Calculated properties

Crystal & Space group & System & Method & Remark & Result \\
\hline
hafnium tantalum niobium carbide Hf$_3$Ta$_2$NbC$_6$ & No. 2 & substitutional phosphorus impurity at the carbon site ($\mathrm{P_{C}}$) (next to 3 Hf, 2 Nb and 1 Ta), substitution level 1/12 & OFR2 & doubtful: it includes the strain energy of another functional's geometry & substitution energy 1.48 eV \\
Rb3Li3Zn2CdS6 & F222 & - & r2SCAN meta-GGA & - & energy of mixing from RbLiCdS2 and RbLiZnS2 in the I-4m2 structure -2.171 meV/atom \\
tantalum aluminum oxide Ta$_2$AlO$_6$ & No. 136 & (001) slab, 4.5 Å slab & PET-OMat-S (machine-learned potential) & - & surface energy 2.38 J/m2 \\
ZrTiCoPd & - & (110) film, about 8 Å thick (on the ordered crystal's own axes), with Fe for the outermost Co & r2SCAN meta-GGA & - & density of states within about 0.2 eV of the Fermi level 0.771 states/eV per atom \\
beta-CuPd & - & substitutional magnesium impurity at the copper site ($\mathrm{Mg_{Cu}}$), substitution level 1/16 & HSE06 hybrid DFT & - & substitution energy -1.87 eV \\
Ca$_4$Zn$_2$N$_2$BiSb & No. 139 & - & PBEsol+D3(BJ) & - & density of states within about 0.4 eV of the Fermi level 0.127 states/eV per atom \\
ytterbium iron germanide YbFeGe & No. 12 & (010) slab, 8.2 Å slab & DFT (PBEsol) & - & mean distance to the nearest neighbour 2.469 Å; distance between the film's outermost nuclei 6.215 Å; shortest distance between two atoms 2.180 Å \\
NbIr8 & I4/mmm & - & HSE06 hybrid DFT & - & density of states within about 0.4 eV of the Fermi level 0.698 states/eV per atom \\
ZrRuAl & Cmcm & (100) surface, 8.2 Å film & r2SCAN+SOC & - & density of states within about 0.2 eV of the Fermi level 0.570 states/eV per atom \\
scandium indium gallium nitride Sc$_3$In$_3$Ga$_2$N$_8$ & No. 12 & neutral gallium on the indium site ($\mathrm{Ga_{In}}$) (site 2 of 2), 48-atom host supercell, chemical potentials taken from the elemental phases & DFT-LDA & doubtful: it includes the strain energy of another functional's geometry & defect formation energy -0.48 eV \\
NdH2O2Cl(010) slab & P21/m & 3.8 Å slab & HSE06 hybrid DFT & - & ionization energy 7.45 eV \\
manganese gallium germanide MnGaGe & No. 139 & - & DFT (PBEsol) & - & calculated band gap 0.00 eV \\
In4P3As & Pmm2 & Se substituting for As, 1 in 4 & optPBE-vdW & - & calculated widest gap near the Fermi level 0.218 eV; calculated gap between filled and empty levels 0.000 eV \\
intermetallic Nb$_2$WMo & No. 216 & neutral niobium-site vacancy ($\mathrm{V_{Nb}}$) (next to 4 Mo and 4 Nb), 32 atoms per supercell & r2SCAN meta-GGA & - & mean outward shift of the defect site's first shell of neighbours -0.075 Å; largest shift of a host atom 0.126 Å \\
MgVN2 & R-3m & (11-20) surface, 4.3 Å film & HSE06 hybrid DFT & - & net moment 0.08 μB/atom \\
titanium zinc cobalt nitride Ti$_{12}$Zn$_{11}$CoN$_4$ & No. 166 & - & r2SCAN meta-GGA & - & density of states within about 0.4 eV of the Fermi level 0.691 states/eV per atom \\
intermetallic NbVNi$_6$ & No. 187 & - & RPA@r2SCAN & - & energy of formation -0.20 eV/atom \\
(100)-oriented intermetallic La$_2$YNi surface & No. 62 & 10.4 Å slab & r2SCAN meta-GGA & doubtful: it includes the strain energy of another functional's geometry & surface energy 1.08 J/m2 \\
calcium lanthanum tin oxide CaLa$_2$SnO & No. 123 & - & SG4 & - & density of states within about 0.4 eV of the Fermi level 0.768 states/eV per atom \\
InAl$_2$PdRh$_2$Zr$_3$ & No. 38 & - & HSE06 hybrid DFT & - & bulk modulus 149 GPa \\
intermetallic TiV$_5$ & No. 12 & substitutional hafnium impurity at the titanium site ($\mathrm{Hf_{Ti}}$), substitution level 1/4 & DFT (PBEsol) & - & density of states within about 0.4 eV of the Fermi level 1.578 states/eV per atom \\
K2VBr6 & Fm-3m & - & r2SCAN meta-GGA & doubtful & density of states within about 0.4 eV of the Fermi level 0.462 states/eV per atom \\
Ga$_2$RaSiSe$_6$ & No. 1 & neutral selenium self-interstitial ($\mathrm{Se_{i}}$), 30 atoms per supercell & rev-vdW-DF2 & - & calculated widest gap near the Fermi level 1.686 eV; calculated gap between filled and empty levels 1.686 eV \\
intermetallic LaPt$_3$Sn & No. 99 & neutral platinum-site vacancy ($\mathrm{V_{Pt}}$) (10-fold site), 30 atoms per supercell & HSE12s & - & density of states within about 0.4 eV of the Fermi level 0.380 states/eV per atom \\